Crystal; System; Theory; Remark; net per-cycle Rh growth at 300 °C [atoms/nm²]; net per-cycle Rh growth at 400 °C [atoms/nm²]
rhodium thermal ALD on Rh(111), metal precursor [RhCl(PF3)2]2, co-reactant H2O2; doses: 10 Pa for 2 s then 100 Pa for 10 s, with 5 s purges; a mean-field microkinetic model on r²SCAN+rVV10//rev-vdW-DF2 (worse than guessing on published processes); "this model missed its lab check; the slab's lower magnetic state isn't used; self-limited growth"; 8.1; 7.6